DFT results

Calculations on diamond(100)-(2×1), with one H on each dimer atom, after adsorbing 3.0 HCl per nm² (1.01 nm² cell) with r2SCAN+rVV10 (remark: a rebuilt layer, which a real surface needn't reach; from a provisional projection) yield an average ICOHP of the H-Cl bonds for added H coordinated to 1 Cl of -7.60 eV and a ⟨ICOBI⟩(H–Cl), added H, CN_Cl = 1 of 0.86.